When Sn4SO7 (R3) is calculated with hybrid DFT (HSE06), the volume is 12.0 Å³/atom.

When CrNi6Sb (P4/mmm) is calculated with DFT (r2SCAN), the volume is 11.8 Å³/atom.

We ran DFT (LDA) on MgNi2Al (P4/mmm) and found that its volume is 12.3 Å³/atom.

We ran HSE06+D3 on HgB2C8N8 (P-3m1) and found that its volume is 16.7 Å³/atom.